Calculated properties

With B3LYP, we obtain for Mg31GaGe16 (#217) a computed bandgap of 0.00 eV. With GGA-PBEsol, we obtain for V4Cr5 (I4/mmm) a magnetic moment of 0.00 Bohr magnetons per atom. Calculations on BaLa2O4 (#227) with r2SCAN+rVV10 yield a magnetic moment of 0.00 Bohr magnetons per atom. With r2SCAN+rVV10, we obtain for the (01-18) surface of Y3ZrN4 (R-3m) a surface energy γ of 1.44 J/m². Calculations on the tetragonal TiIr (211) surface with r2SCAN meta-GGA yield a work function φ of 4.02 eV. With r2SCAN+rVV10, we obtain for AlZr3N2 (#194) a bulk modulus of 173 GPa. Calculations on the Ca3Au4In7 (112) surface (#12) with r2SCAN meta-GGA (remark: on (112), N next to Ca, H to Au) yield a NH3 dissociation barrier relative to the adsorbed molecule at the r2SCAN level of 1.73 eV, a NH3 dissociation barrier starting from the gas-phase molecule at the r2SCAN level of 0.77 eV and a r²SCAN transition state energy for dissociative chemisorption of NH3 of 0.771 eV. With r2SCAN+rVV10, we obtain for TiRh (P4/mmm) a ρ of 8.58 g/cm3, a cohesive energy per atom of 6.16 eV per atom and a total density of states (TDOS) at EF of 1.122 per eV per atom. Experiment gives TiRh (phase not stated) a density of 8.31 g/cm³. With r2SCAN+U+rVV10, we obtain for 2H-YCuO2 a magnetic moment of 0.00 Bohr magnetons per atom. Calculations on Ag11CuV12F72 (#12) with r2SCAN meta-GGA (remark: the magnetic order is undecided) yield a largest site-resolved magnetic moment of 0.53 μ_B and a magnetization of 0.00 T. Calculations on BaYAgSe3 (Cmcm) with r2SCAN meta-GGA yield an optical dielectric constant calculated with r2SCAN of 6.57. With r2SCAN meta-GGA, we obtain for Sr2Al2SiO7 (#35) a shear modulus of elasticity of 55 GPa and a Young's modulus of 140 GPa.